DFT results

[r2SCAN meta-GGA] Ti4CN3 (space group Pm-3m), Ge as a dilute alloying solute: Ti-site substitutional solution enthalpy of Ge = 3.69 eV, enthalpy of solution of Ge substituting for Ti at the solubility limit = 3.69 eV, relaxation volume of Ge on the Ti site = 1.4 Å^3